Simulation summary

Task: estimate the PBEsol on HSE06 geometries result for the hafnium-fluorine pair (Hf_Zr–F_O) in m-ZrO2 (charge 0, spin 1/2, on the O site with 3 Zr at a mean 2.09 Å, about C1 symmetry, nucleus: Zr with 7 O at 2.09 to 2.28 Å, 3.37 Å from the atom with the most spin) (remark: hardly checked against measurements for such a metal; the orbital term is left out, and may be large; the isotropic part lacks core polarization).
Answer: axial ⁹¹Zr hyperfine coupling b (A∥ = a + 2b) -4.63 MHz

Q: What does r2SCAN on HSE06 geometries give for N on O's site next to Y on Hf's site in HfZrO4 in Pc (polar orthorhombic phase, Hf and Zr in alternate (001) planes, charge +3, spin 1/2, on the O site with 2 Hf and 1 Zr at a mean 2.11 Å, about C1 symmetry, nucleus: Zr with 6 O at 1.99 to 2.24 Å and 1 N at 2.26 Å, 2.26 Å from the atom with the most spin) (remark: the isotropic part lacks core polarization; in a test radical the isotropic part was over 25% off the all-electron value)?
A: The axial ⁹¹Zr hyperfine coupling b (A∥ = a + 2b) is -5.49 MHz.